DFT results

At the r²SCAN level, Nb2Ge (#140) shows a plasma frequency ω_p of 3.3 eV, an rms Fermi velocity √⟨v_F²⟩ of 0.33 ×10⁶ m/s, a sum of the spin-up and spin-down DOS at the Fermi energy of 0.67 per eV per atom, an EPC constant λ of 0.72, a transport electron-phonon coupling constant of 0.71 and a phonon energy at 50% of the integrated transport EPC strength λ_tr of 16 meV.

According to r²SCAN, Sc3RhAl3Si2 (#189) has a Drude plasma frequency in the a direction of 2.8 eV and a c-axis plasma frequency of 2.8 eV.

At the r²SCAN level, Pd5TlP (#123) shows a Drude plasma frequency in the a direction of 3.0 eV and a c-axis plasma frequency of 3.7 eV.

At the r²SCAN level, HoAu2 (I4/mmm) shows a plasma frequency ω_p of 5.1 eV, an rms Fermi velocity √⟨v_F²⟩ of 0.79 ×10⁶ m/s, a sum of the spin-up and spin-down DOS at the Fermi energy of 0.33 per eV per atom, an EPC constant λ of 0.22, a transport electron-phonon coupling constant of 0.22 and a phonon energy at 50% of the integrated transport EPC strength λ_tr of 8.7 meV.

At the PBEsol + SOC level, L10 PtZn (#123) shows a plasma frequency ω_p of 7.1 eV, an rms Fermi velocity √⟨v_F²⟩ of 1.10 ×10⁶ m/s, an electron–phonon coupling-weighted log-average phonon energy ħω_log of 12 meV, a root-mean-square phonon energy ħω_2 weighted by electron–phonon coupling of 15 meV, a λ⟨ω²⟩ of 33 meV² and a median phonon energy weighted by α²F(ω)/ω of 12 meV.

At the PBEsol level, L12 VPt3 shows a Drude plasma energy ħω_p in the majority-spin channel of 4.0 eV, a N(E_F) for majority spin of 1.02 per eV per atom, an EPC constant λ (majority spin) of 0.58, a majority-spin transport electron-phonon coupling constant of 0.68, a minority-spin plasma energy of 2.2 eV and a minority-spin electronic density of states N_↓(E_F) of 0.15 per eV per atom.

According to PBEsol + SOC, shandite-type Rh3Pb2Se2 has a Drude plasma frequency in the a direction of 2.9 eV and a c-axis plasma frequency of 2.5 eV.

At the r²SCAN level, Nb2Te (#129) shows a Drude plasma frequency in the a direction of 2.7 eV and a c-axis plasma frequency of 1.5 eV.

At the r²SCAN level, LaRh2Sn2 (#129) shows a plasma frequency ω_p of 4.0 eV, an rms Fermi velocity √⟨v_F²⟩ of 0.45 ×10⁶ m/s, an electron–phonon coupling-weighted log-average phonon energy ħω_log of 9.4 meV, a root-mean-square phonon energy ħω_2 weighted by electron–phonon coupling of 12 meV, a λ⟨ω²⟩ of 78 meV² and a median phonon energy weighted by α²F(ω)/ω of 9.1 meV.

At the r²SCAN level, Ba2ZnGa4Al3 (P-4m2) shows a Drude plasma frequency in the a direction of 4.3 eV and a c-axis plasma frequency of 2.9 eV.

At the r²SCAN level, nickel nitride (#182) shows a plasma frequency ω_p of 3.0 eV, an rms Fermi velocity √⟨v_F²⟩ of 0.24 ×10⁶ m/s, an electron–phonon coupling-weighted log-average phonon energy ħω_log of 23 meV, a root-mean-square phonon energy ħω_2 weighted by electron–phonon coupling of 34 meV, a λ⟨ω²⟩ of 350 meV² and a median phonon energy weighted by α²F(ω)/ω of 20 meV.

According to PBEsol + SOC, Ca2Pt3CuSi4 (#115) has a Drude plasma frequency in the a direction of 5.3 eV and a c-axis plasma frequency of 2.5 eV.

According to r²SCAN, Zr3C2O (C2/m) has a plasma frequency ω_p of 4.9 eV, an rms Fermi velocity √⟨v_F²⟩ of 0.67 ×10⁶ m/s, a sum of the spin-up and spin-down DOS at the Fermi energy of 0.27 per eV per atom, an EPC constant λ of 0.42, a transport electron-phonon coupling constant of 0.46 and a phonon energy at 50% of the integrated transport EPC strength λ_tr of 32 meV.

According to r²SCAN, YB (#63) has a Drude plasma frequency in the a direction of 3.6 eV, a ħω_p,b of 4.0 eV and a c-axis plasma frequency of 5.8 eV.

At the PBEsol level, Fe12CoGe3 (#221) shows a Drude plasma energy ħω_p in the majority-spin channel of 2.6 eV, a N(E_F) for majority spin of 0.27 per eV per atom, an EPC constant λ (majority spin) of 0.17, a majority-spin transport electron-phonon coupling constant of 0.17, a minority-spin plasma energy of 1.9 eV and a minority-spin electronic density of states N_↓(E_F) of 0.90 per eV per atom.

According to r²SCAN, ZrRhGe (Pnma) has a plasma frequency ω_p of 3.1 eV, an rms Fermi velocity √⟨v_F²⟩ of 0.32 ×10⁶ m/s, an electron–phonon coupling-weighted log-average phonon energy ħω_log of 16 meV, a root-mean-square phonon energy ħω_2 weighted by electron–phonon coupling of 18 meV, a λ⟨ω²⟩ of 190 meV² and a median phonon energy weighted by α²F(ω)/ω of 16 meV.

At the r²SCAN level, WAl12 (#204) shows a plasma frequency ω_p of 3.7 eV, an rms Fermi velocity √⟨v_F²⟩ of 0.59 ×10⁶ m/s, a sum of the spin-up and spin-down DOS at the Fermi energy of 0.25 per eV per atom, an EPC constant λ of 0.30, a transport electron-phonon coupling constant of 0.29 and a phonon energy at 50% of the integrated transport EPC strength λ_tr of 28 meV.

At the PBEsol + SOC level, HfRuSb (#216) shows a plasma frequency ω_p of 4.0 eV, an rms Fermi velocity √⟨v_F²⟩ of 0.33 ×10⁶ m/s, an electron–phonon coupling-weighted log-average phonon energy ħω_log of 14 meV, a root-mean-square phonon energy ħω_2 weighted by electron–phonon coupling of 16 meV, a λ⟨ω²⟩ of 170 meV² and a median phonon energy weighted by α²F(ω)/ω of 16 meV.

At the PBEsol level, antiperovskite Co3InN shows a Drude plasma energy ħω_p in the majority-spin channel of 2.6 eV, a N(E_F) for majority spin of 0.25 per eV per atom, an EPC constant λ (majority spin) of 0.35, a majority-spin transport electron-phonon coupling constant of 0.33, a minority-spin plasma energy of 2.2 eV and a minority-spin electronic density of states N_↓(E_F) of 0.36 per eV per atom.

At the r²SCAN level, LaCu2GaSi (#129) shows a Drude plasma frequency in the a direction of 5.4 eV and a c-axis plasma frequency of 4.7 eV.

At the r²SCAN level, SrAu4Cd2 (#139) shows a plasma frequency ω_p of 5.4 eV, an rms Fermi velocity √⟨v_F²⟩ of 0.95 ×10⁶ m/s, an electron–phonon coupling-weighted log-average phonon energy ħω_log of 7.6 meV, a root-mean-square phonon energy ħω_2 weighted by electron–phonon coupling of 9.3 meV, a λ⟨ω²⟩ of 28 meV² and a median phonon energy weighted by α²F(ω)/ω of 7.0 meV.

According to r²SCAN, Ta5Sb4 (#87) has a plasma frequency ω_p of 2.9 eV, an rms Fermi velocity √⟨v_F²⟩ of 0.40 ×10⁶ m/s, an electron–phonon coupling-weighted log-average phonon energy ħω_log of 12 meV, a root-mean-square phonon energy ħω_2 weighted by electron–phonon coupling of 15 meV, a λ⟨ω²⟩ of 80 meV² and a median phonon energy weighted by α²F(ω)/ω of 12 meV.

At the r²SCAN level, TaMo3 (#71) shows a Drude plasma frequency in the a direction of 7.3 eV, a ħω_p,b of 7.5 eV and a c-axis plasma frequency of 6.7 eV.

According to r²SCAN, DyCuGe (P63mc) has a Drude plasma frequency in the a direction of 2.5 eV and a c-axis plasma frequency of 1.4 eV.